{"formula": "amorphous gallium zinc oxide with an atomic Ga:Zn ratio of 2:1", "case": "O atom (bonded to 1 Ga and 2 Zn; to 2 Ga and 2 Zn without the defect; 1.62 Å from the defect) at interstitial H (charge +1; as a hydroxyl; nearest metals Ga at 2.3 Å, Ga at 2.4 Å, Ga at 2.6 Å, Zn at 2.6 Å and Zn at 3.0 Å)", "xc": "LAK on r2SCAN geometries", "remark": "such values missed their lab check; a learned potential made the glass", "¹⁷O quadrupolar coupling constant C_Q [MHz]": -3.55}
{"formula": "amorphous indium zinc oxide with an atomic In:Zn ratio of 1:2", "case": "O atom (bonded to 3 Zn; 3.33 Å from the defect) at an O vacancy holding one H (charge -1; as H on metal; the missing O was bonded to 3 In and 1 Zn; nearest metals In at 2.2 Å, In at 2.2 Å, Zn at 2.3 Å, In at 2.3 Å and In at 3.1 Å)", "xc": "LAK on r2SCAN geometries", "remark": "such values missed their lab check; a learned potential made the glass; it may ionize in a larger cell; metals trap two of the electrons, and in HSE06 such forms are almost never as stable as charge +1", "¹⁷O quadrupolar coupling constant C_Q [MHz]": 4.50}
{"formula": "amorphous In-Ga-Zn oxide (In:Ga:Zn = 3:2:1)", "case": "O atom (bonded to 2 In and 1 Ga; 3.97 Å from the defect) at an O vacancy (charge 0; the missing O was bonded to 1 In, 1 Ga and 1 Zn; nearest metals In at 1.8 Å, Ga at 2.5 Å, Zn at 2.6 Å, Zn at 2.7 Å and In at 3.3 Å)", "xc": "HSE06 on r2SCAN geometries", "remark": "such values missed their lab check; a learned potential made the glass; it may ionize in a larger cell", "¹⁷O quadrupolar coupling constant C_Q [MHz]": 3.89}
{"formula": "amorphous In-Ga-Zn-O (In:Ga:Zn = 1:1:4)", "case": "O atom (bonded to 4 Zn; 2.49 Å from the defect) at an O vacancy with one H 2.1 Å away (charge -1; as H on metal; the missing O was bonded to 1 Ga and 2 Zn; the metals nearest to the vacant site are Ga at 1.5 Å, Zn at 1.6 Å, Zn at 1.9 Å, Ga at 3.3 Å and Zn at 3.4 Å)", "xc": "HSE06 on r2SCAN geometries", "remark": "such values missed their lab check; a learned potential made the glass; it may ionize in a larger cell; metals trap two of the electrons, and in HSE06 such forms are almost never as stable as charge +1; the sign means little, as η is near 1", "¹⁷O quadrupolar coupling constant C_Q [MHz]": -2.22}
{"formula": "low-density a-InGaZnO₄ (ρ = 5.24 g/cm³)", "case": "O atom (bonded to 2 In and 2 Zn; 3.36 Å from the defect) at an O vacancy with one H 2.5 Å away (charge -1; as H on metal; the missing O was bonded to 2 In and 2 Zn; the metals nearest to the vacant site are In at 1.7 Å, Zn at 1.8 Å, In at 2.1 Å, Zn at 2.3 Å and Ga at 3.4 Å)", "xc": "DFT (r2SCAN)", "remark": "such values missed their lab check; a learned potential made the glass; it may ionize in a larger cell; metals trap two of the electrons, and in HSE06 such forms are almost never as stable as charge +1", "¹⁷O quadrupolar coupling constant C_Q [MHz]": 2.01, "quadrupole asymmetry parameter η": 0.73}
{"formula": "amorphous indium zinc oxide with an atomic In:Zn ratio of 1:1", "case": "O atom (bonded to 3 In and 1 Zn; to 3 In without the defect; 3.53 Å from the defect) at an O vacancy (charge 0; the missing O was bonded to 2 In and 2 Zn; nearest metals Zn at 1.7 Å, In at 1.8 Å, In at 2.1 Å, Zn at 2.3 Å and Zn at 3.0 Å)", "xc": "LAK on r2SCAN geometries", "remark": "such values missed their lab check; a learned potential made the glass", "¹⁷O quadrupolar coupling constant C_Q [MHz]": -1.66}
{"formula": "amorphous In-Ga-Zn-O (In:Ga:Zn = 2:3:1)", "case": "O atom (bonded to 3 In and 1 Ga at 2.13 to 2.16 Å), non-defective cell, melt-quench realization 6", "xc": "r2SCAN with semicore states", "remark": "such values missed their lab check; a learned potential made the glass", "¹⁷O quadrupolar coupling constant C_Q [MHz]": 2.26}
{"formula": "amorphous indium gallium oxide with an atomic In:Ga ratio of 1:1", "case": "O atom (bonded to 3 Ga; 3.86 Å from the defect) at an O vacancy (charge 0; the missing O was bonded to 2 In and 2 Ga; nearest metals In at 2.0 Å, Ga at 2.0 Å, Ga at 2.4 Å, In at 2.9 Å and In at 3.4 Å)", "xc": "LAK on r2SCAN geometries", "remark": "such values missed their lab check; a learned potential made the glass", "¹⁷O quadrupolar coupling constant C_Q [MHz]": 4.64}